Computed values

At the r²SCAN level, potassium rhodium germanide (KRh4Ge6) in I-42m shows a total magnetic moment per atom of 0.00 μ_B/atom.
At the r2SCAN+rVV10 level, copper mercury indium sulfide (Cu2HgIn2S5) in C222_1 shows a total magnetic moment per atom of 0.00 μ_B/atom.